The (11-20) surface of TaSiC2 in R3m (4.8 Å film) was studied in r²SCAN (remark: doubtful: it includes the strain energy of another functional's geometry), where its surface energy equals 2.04 J/m².
Within PW91, the point defect V_Ni^0 in La2 Mg1 Ni2 in No. 127 (30-atom supercell, referenced to the pure elements) (remark: doubtful: it includes the strain energy of another functional's geometry) is found to have a formation energy of 0.59 eV.